First-principles data

## (101)-oriented α-cristobalite SiO₂ capped with 4.9 Cl atoms per nm² of surface, reaction Cl* + Hf(NEtMe)4 → NEtMe* + HfCl(NEtMe)3 (Hf(NEtMe)4 = tetrakis(ethylmethylamido)hafnium), 1.63 nm² cell
r²SCAN+rVV10 results
remark: not checked against measurements
reaction energy including product desorption, relative to the separated reactants: -1.05 eV
ΔE_rxn (separated reactants → separated products, surface annealed): -1.16 eV

## bare ruthenium(0001), reaction C5H9O2* + H2O → tBuCOOH + OH* at a full inhibitor layer of pivalic acid (bound by tBuCOOH → C5H9O2* + ½ H2; 3.8 per nm²), 1.57 nm² cell
r²SCAN+rVV10 results
remark: this method missed its lab check on layers' densities and losses
ΔE‡ (from the adsorbed state): 0.86 eV
transition-state energy referenced to the reactants at infinite separation: -0.24 eV
reaction energy to the adsorbed products, relative to the separated reactants: -0.24 eV
reaction energy including product desorption, relative to the separated reactants: 1.08 eV
ΔE_rxn (separated reactants → separated products, surface annealed): 0.81 eV
by-product desorption energy: 1.33 eV

## Si0.5Ge0.5(100)-(2×1), with one Cl on each dimer atom, reaction Cl* + Si3H8 → H* + SiH(SiH3)2Cl, 1.22 nm² cell
HSE06-D3(BJ)//r²SCAN+rVV10 results
remark: r2SCAN+rVV10 missed its lab check on barriers; one random arrangement of the alloy
ΔE‡ (from the adsorbed state): 1.39 eV
transition-state energy referenced to the reactants at infinite separation: 0.96 eV

## wurtzite-type CoO(0001) surface with a bridging OH coverage of 5.7 nm⁻² (model of the native oxide of Co), reaction Ru(tmm)(CO)3 → Ru(tmm)(CO)2* + CO (Ru(tmm)(CO)3 = tricarbonyl(trimethylenemethane)ruthenium) at a full inhibitor layer of butylphosphonic acid (bound by BuPO3H2 → PC4H10O3* + H*; 2.8 per nm²), less one molecule per cell,, 1.40 nm² cell, gas at 10 Pa
transition-state theory on optB88-vdW//r²SCAN+rVV10 results
remark: not checked against measurements; a product has no bond to the surface, and might desorb; the separated products may be too high; this method nearly closes the oxide's gap; with estimated vibrations
Arrhenius activation energy for product desorption into the gas phase at 250 °C: 0.83 eV
decadic logarithm of the rate constant for release of the gaseous product from the surface in s⁻¹ at 250 °C: 7.7

## bare tungsten(110), reaction [C6H5N]H* + Hf(NMe2)4 → [C6H5N]Hf(NMe2)3* + HNMe2 (Hf(NMe2)4 = tetrakis(dimethylamido)hafnium) at a full inhibitor layer of aniline (bound by aniline → C6H6N* + ½ H2; 2.7 per nm²), 1.48 nm² cell, gas at 10 Pa
transition-state theory on r²SCAN+rVV10 results
remark: not checked against measurements; with estimated vibrations
common logarithm of the net per-site reaction rate in s⁻¹ at 150 °C, competition from other reactions ignored: -5.2
common logarithm of the net per-site reaction rate in s⁻¹ at 250 °C, competition from other reactions ignored: -5.5
common logarithm of the net per-site reaction rate in s⁻¹ at 350 °C, competition from other reactions ignored: -5.7

## Mo native oxide, modeled as a-MoO₃ with 4.1 OH/nm², reaction Ru(tmm)(CO)3 → Ru(tmm)(CO)2* + CO (Ru(tmm)(CO)3 = tricarbonyl(trimethylenemethane)ruthenium) at a full inhibitor layer of aniline (bound by aniline + OH* → C6H6N* + H2O; 2.7 per nm²), less one molecule per cell,, 1.46 nm² cell, gas at 10 Pa
transition-state theory on r²SCAN+rVV10 results
remark: not checked against measurements; a structure isn't fully relaxed; from a constrained structure, not a true saddle; one patch of a glass that a learned potential made; with estimated vibrations
log10 of the backward rate constant (s⁻¹) at 250 °C: 5.8

## a-HfO₂ (6.7 OH/nm²), reaction [C5H7O2]* + HfCpCl3 → Cl* + [C5H7O2]Hf(C5H5)Cl2* (HfCpCl3 = trichloro(cyclopentadienyl)hafnium) at a full inhibitor layer of acetylacetone (enol) (bound by Hacac + OH* → C5H7O2* + H2O; 3.3 per nm²), less one molecule per cell,, 1.19 nm² cell, gas at 10 Pa
transition-state theory on rev-vdW-DF2//r²SCAN+rVV10 results
remark: not checked against measurements; a higher saddle may lie on the way; an unconfirmed saddle; in the adsorbed product the ligand only bridges to the surface; one patch of a glass that a learned potential made; the product can fall back, so it assumes a further step that takes 1 s; with estimated vibrations
common logarithm of the net per-site reaction rate in s⁻¹ at 150 °C, competition from other reactions ignored: -11.2
common logarithm of the net per-site reaction rate in s⁻¹ at 250 °C, competition from other reactions ignored: -11.9
common logarithm of the net per-site reaction rate in s⁻¹ at 350 °C, competition from other reactions ignored: -12.4

## clean TiN(100) surface, reaction Cu(dmap)2 → Cu(dmap)* + dmap* (Cu(dmap)2 = bis(1-dimethylamino-2-propoxo)copper), 1.78 nm² cell
RPBE//r²SCAN+rVV10 results
remark: r2SCAN+rVV10 missed its lab check on barriers; a higher saddle may lie on the way; a lower path may exist; a structure isn't fully relaxed
transition-state energy referenced to the reactants at infinite separation: -0.74 eV

## β-Si₃N₄(0001) surface terminated with 6.0 OH nm⁻² and 6.0 NH nm⁻², reaction O-H* + Si(nPr)(OMe)3 → O-Si(nPr)(OMe)2* + MeOH (Si(nPr)(OMe)3 = trimethoxy(propyl)silane), 1.50 nm² cell, gas at 10 Pa
transition-state theory on HSE06-D3(BJ)//r²SCAN+rVV10 results
remark: r2SCAN+rVV10 missed its lab check on sticking probabilities; a lower path may exist; the slab has a lower form
common logarithm of the net per-site reaction rate in s⁻¹ at 150 °C, competition from other reactions ignored: -6.1
common logarithm of the net per-site reaction rate in s⁻¹ at 250 °C, competition from other reactions ignored: -5.7
common logarithm of the net per-site reaction rate in s⁻¹ at 350 °C, competition from other reactions ignored: -5.3
common logarithm of the net per-site reaction rate in s⁻¹ at 450 °C, competition from other reactions ignored: -5.1

## hydroxylated wurtzite ZnO(0001), with 5.6 bridging OH per nm², reaction [C6H6N]* + Ru(EtCp)2 → EtCp* + [C6H6N]Ru(EtCp) (Ru(EtCp)2 = bis(ethylcyclopentadienyl)ruthenium) at a full inhibitor layer of aniline (bound by aniline + OH* → C6H6N* + H2O; 4.9 per nm²), 1.44 nm² cell
rev-vdW-DF2//r²SCAN+rVV10 results
remark: not checked against measurements; a surface atom is drawn up, over an unknown barrier; from a constrained structure, not a true saddle; the polar slab has an unscreened field
transition-state energy referenced to the reactants at infinite separation: 4.91 eV
ΔE‡ (from the adsorbed state): 5.59 eV

## (0001) facet of hexagonal La₂O₃ bearing 10.0 hydroxyl (OH) groups per square nanometer, reaction [C4H9S]* + Ru(tmm)(CO)3 → [C4H9S]Ru(tmm)(CO)2* + CO (Ru(tmm)(CO)3 = tricarbonyl(trimethylenemethane)ruthenium) at a full inhibitor layer of butanethiol (bound by BuSH + OH* → C4H9S* + H2O; 5.8 per nm²), less one molecule per cell,, 1.20 nm² cell, gas at 10 Pa
transition-state theory on ωB97M-V//r²SCAN+rVV10 results
remark: not checked against measurements; a higher saddle may lie on the way; a spectator ligand has slipped on or left its metal; an unconfirmed saddle; other bonds change too; the slab has a lower form; the surface has many forms, and lower ones may exist; with estimated vibrations
common logarithm of the net per-site reaction rate in s⁻¹ at 150 °C, competition from other reactions ignored: -33.2
common logarithm of the net per-site reaction rate in s⁻¹ at 250 °C, competition from other reactions ignored: -27.1
common logarithm of the net per-site reaction rate in s⁻¹ at 350 °C, competition from other reactions ignored: -22.9

## bare cubic TaN(100), distorted, reaction SiMe2(NMe2)2 → SiMe2(NMe2)* + NMe2* (SiMe2(NMe2)2 = bis(dimethylamino)dimethylsilane), 1.54 nm² cell
r²SCAN+rVV10 results
remark: a structure isn't fully relaxed; the ideal slab's distortion is peculiar to this cell
Si–N separation at the saddle point for the bond that breaks: 2.62 Å
lower bound for the imaginary normal-mode frequency of the first-order saddle point: 61 cm⁻¹
zero-point vibrational energy (ZPVE) correction to the transition-state energy vs separated reactants: 0.06 eV

## clean β-Mo₂N-type tetragonal W₂N(001), reaction MoO2Cl2 → MoO2Cl* + Cl* at a full inhibitor layer of (dimethylamino)trimethylsilane (bound by SiMe3(NMe2) → SiC5H14N* + ½ H2; 2.0 per nm²), less one molecule per cell,, 1.46 nm² cell
r²SCAN+rVV10 results
remark: not checked against measurements; its electronic state is in doubt; the slab has a lower form
transition-state energy referenced to the reactants at infinite separation: -5.15 eV
ΔE‡ (from the adsorbed state): 0.92 eV
shift of the transition-state energy by the inhibitor, inhibited less uninhibited surface, each at its best site: 1.35 eV
reaction energy to the adsorbed products, relative to the separated reactants: -6.22 eV

## amorphous WO3 with 4.1 OH per nm² (a model of tungsten's native oxide), reaction O-[C6H11]* + MoO2Cl2 → O-MoOCl2(O[C6H11])* at a full inhibitor layer of 3-hexyne (bound by hexyne + H* → C6H11*; 2.7 per nm²), less one molecule per cell,, 1.46 nm² cell, gas at 10 Pa
transition-state theory on optB88-vdW//r²SCAN+rVV10 results
remark: not checked against measurements; one patch of a glass that a learned potential made; the product can fall back, so it assumes a further step that takes 1 s; with estimated vibrations
common logarithm of the net per-site reaction rate in s⁻¹ at 250 °C, competition from other reactions ignored: -14.2
common logarithm of the net per-site reaction rate in s⁻¹ at 400 °C, competition from other reactions ignored: -11.5
common logarithm of the net per-site reaction rate in s⁻¹ at 550 °C, competition from other reactions ignored: -11.6

## bare molybdenum(110), reaction MoO2Cl2 → MoOCl2* + O* at a full inhibitor layer of pinacolborane (bound by HBpin → BC6H12O2* + ½ H2; 2.6 per nm²), 1.54 nm² cell, gas at 10 Pa
transition-state theory on rev-vdW-DF2//r²SCAN+rVV10 results
remark: not checked against measurements; from a constrained structure, not a true saddle; its electronic state is in doubt; other bonds change too; the adsorbed precursor is ionized, so this holds only at about one per cell; the top may be a constrained point on the way into the layer; with estimated vibrations
common logarithm of the net per-site reaction rate in s⁻¹ at 250 °C, competition from other reactions ignored: -10.3
common logarithm of the net per-site reaction rate in s⁻¹ at 400 °C, competition from other reactions ignored: -8.2
common logarithm of the net per-site reaction rate in s⁻¹ at 550 °C, competition from other reactions ignored: -6.8

## bare copper(111), reaction C6H9* + H2O → BuCCH + OH* at a full inhibitor layer of 1-hexyne (bound by BuCCH → C6H9* + ½ H2; 6.1 per nm²), 1.48 nm² cell
r²SCAN+rVV10 results
remark: this method missed its lab check on layers' densities and losses
transition-state energy referenced to the reactants at infinite separation: 0.55 eV
reaction energy to the adsorbed products, relative to the separated reactants: -0.01 eV